First-principles data

r2SCAN run on K2LiGdH6 (Fm-3m) finished: shear modulus G = 13 GPa, tensile modulus = 33 GPa